compound, space group, case, method, remark, result, experiment
sodium cobalt diphosphate, C2/c, element: Na, HSE06, -, average Na binding energy 4.49 eV atom⁻¹; average voltage for complete sodium deintercalation 4.49 V; relative volume increase over the lattice with all sodium extracted 10.0 %; calculated band gap after complete Na removal 1.82 eV; cathode specific energy vs. Na metal 864 Wh/kg, -
Sr3BiMn3N3, Fmmm, -, r2SCAN, -, ρ_calc 5.85 g/cm^3; E_compound − E_competing phases 160 meV per atom; cohesive energy per atom 3.84 eV atom⁻¹, -
HfSnO3, R-3c, -, r²SCAN+rVV10, -, volume per atom 14 Å³/atom, -
Er2Ir6B, Fm-3m, -, PBE, 4f moments left out, net magnetic moment μ 0.0 μ_B/atom, -
Pb(SCN)Cl, Pnma, -, HSE06, -, calculated band gap Eg 4.0 eV, -
NiSnO2(OH)2, P21, -, LDA, -, net magnetic moment μ 0.0 μ_B/atom, -
In3Hf4Ta3O20, P21, -, r²SCANh, -, calculated minimum direct energy gap 4.45 eV; ρ_calc 9.32 g/cm^3; E_compound − E_competing phases 47 meV per atom, -
KLi2CuO2, I4mm, -, r2SCAN, -, ρ_calc 3.16 g/cm^3; E_compound − E_competing phases 118 meV per atom; cohesive energy per atom 3.68 eV atom⁻¹, -
La4Pt3Ge4, C2/m, -, r2SCAN, -, net magnetic moment μ 0.0 μ_B/atom, -
LiGeP, R3m, -, rev-vdW-DF2, -, volume per atom 19 Å³/atom, -
K2Ta3Re3Se6, P-6, -, HSE06, -, calculated minimum direct energy gap 1.12 eV, -
La3Ti2N6, I4/mmm, -, PBE, -, ρ_calc 6.15 g/cm^3; E_compound − E_competing phases -61 meV per atom; cohesive energy per atom 6.38 eV atom⁻¹; electronic DOS g(EF) 0.27 per eV per atom, -
Mn2VF6, Pbcn, -, r2SCAN, -, net magnetic moment μ 0.0 μ_B/atom, -
manganese bismuthide, P63/mmc, -, PBE, -, net magnetic moment μ 1.8 μ_B/atom, saturation moment per atom 1.98 μB (0 K)
Cs2ZnPdF6, I4/mmm, -, HSE06, -, calculated band gap Eg 3.5 eV, -
Ti2NbBi, P4/mmm, -, r2SCAN, -, ρ_calc 8.72 g/cm^3; cohesive energy per atom 4.69 eV atom⁻¹; electronic DOS g(EF) 0.74 per eV per atom, -